| compound | space group | functional | result |
|---|---|---|---|
| Ba5GeBr5 | C2/m | r²SCAN+rVV10 | average Bader volume of Ba 30.7 Å^3; average Bader volume of Ge 51.8 Å^3; average Bader volume of Br 44.1 Å^3 |
| Tl4CrBr7 | C2/m | r²SCAN+U+rVV10 | average Bader volume of Tl 30.5 Å^3; average Bader volume of Cr 10.5 Å^3; average Bader volume of Br 35.1 Å^3 |
| Mg2Rh3In2 intermetallic | R-3m | r²SCAN | average Bader volume of Mg 6.6 Å^3; average Bader volume of Rh 24.4 Å^3; average Bader volume of In 18.3 Å^3 |
| Au3In4 | C2/m | r²SCAN | average Bader volume of Au 25.2 Å^3; average Bader volume of In 21.2 Å^3 |
| Zr5Si2As2 | Cmce | r²SCAN | average Bader volume of Zr 15.3 Å^3; average Bader volume of Si 21.9 Å^3; average Bader volume of As 25.8 Å^3 |
| titanium manganese silicide (Ti2MnSi2) | Immm | r²SCAN | average Bader volume of Ti 10.8 Å^3; average Bader volume of Mn 14.0 Å^3; average Bader volume of Si 18.4 Å^3 |
| Ag4In5Ga2 intermetallic | P-1 | r²SCAN | average Bader volume of Ag 20.5 Å^3; average Bader volume of In 22.9 Å^3; average Bader volume of Ga 17.6 Å^3 |
| CeCr4S8 | R-3m | r²SCAN | average Bader volume of Ce 18.9 Å^3; average Bader volume of Cr 9.5 Å^3; average Bader volume of S 25.7 Å^3 |
| Al8SiO14 | Pmc21 | r²SCAN | average Bader volume of Al 3.5 Å^3; average Bader volume of Si 3.0 Å^3; average Bader volume of O 15.4 Å^3 |
| TiNbZnSn intermetallic | Pmmm | r²SCAN | average Bader volume of Ti 11.7 Å^3; average Bader volume of Nb 18.3 Å^3; average Bader volume of Zn 16.3 Å^3; average Bader volume of Sn 23.0 Å^3 |
| FrAuThTe3 | Cmcm | r²SCAN+rVV10 | average Bader volume of Fr 42.8 Å^3; average Bader volume of Au 26.9 Å^3; average Bader volume of Th 23.2 Å^3; average Bader volume of Te 43.2 Å^3 |
| CaMgAl3 intermetallic | I-4m2 | r²SCAN | average Bader volume of Ca 15.6 Å^3; average Bader volume of Mg 7.3 Å^3; average Bader volume of Al 29.5 Å^3 |
| rubidium potassium beryllium hydride (RbKBeH4) | Cmcm | r²SCAN | average Bader volume of Rb 29.2 Å^3; average Bader volume of K 22.7 Å^3; average Bader volume of Be 2.2 Å^3; average Bader volume of H 15.5 Å^3 |
| calcium bismuth osmium oxide (CaBiOsO6) | P-31c | r²SCAN | average Bader volume of Ca 12.4 Å^3; average Bader volume of Bi 16.6 Å^3; average Bader volume of Os 9.7 Å^3; average Bader volume of O 14.4 Å^3 |
| ScPd8Bi2 intermetallic | Immm | r²SCAN | average Bader volume of Sc 9.8 Å^3; average Bader volume of Pd 17.8 Å^3; average Bader volume of Bi 21.0 Å^3 |
| YMgAlS4 | Imma | r²SCAN | average Bader volume of Y 13.9 Å^3; average Bader volume of Mg 5.8 Å^3; average Bader volume of Al 5.7 Å^3; average Bader volume of S 31.2 Å^3 |
| La6YAg5 intermetallic | Cmmm | r²SCAN | average Bader volume of La 26.4 Å^3; average Bader volume of Y 24.2 Å^3; average Bader volume of Ag 32.3 Å^3 |
| calcium iridium germanide (CaIrGe2) | Cmcm | r²SCAN | average Bader volume of Ca 13.4 Å^3; average Bader volume of Ir 23.3 Å^3; average Bader volume of Ge 19.7 Å^3 |
| BaSI | C2/m | r²SCAN+rVV10 | average Bader volume of Ba 27.8 Å^3; average Bader volume of S 29.8 Å^3; average Bader volume of I 49.7 Å^3 |
| aluminum carbide (Al3C) | R-3m | r²SCAN | average Bader volume of Al 11.8 Å^3; average Bader volume of C 17.8 Å^3 |
| In2Zr4CO | P-3m1 | r²SCAN | average Bader volume of Zr 15.5 Å^3; average Bader volume of In 27.8 Å^3; average Bader volume of C 14.6 Å^3; average Bader volume of O 11.0 Å^3 |
| BaAl3 | P63/mmc | r²SCAN | average Bader volume of Ba 30.2 Å^3; average Bader volume of Al 26.5 Å^3 |
| barium platinum germanide (BaPt5Ge2) | Immm | r²SCAN | average Bader volume of Ba 22.5 Å^3; average Bader volume of Pt 19.8 Å^3; average Bader volume of Ge 12.8 Å^3 |
| AlTlP2O7 | P21/c | r²SCAN | average Bader volume of Tl 28.6 Å^3; average Bader volume of Al 3.2 Å^3; average Bader volume of P 2.7 Å^3; average Bader volume of O 14.7 Å^3 |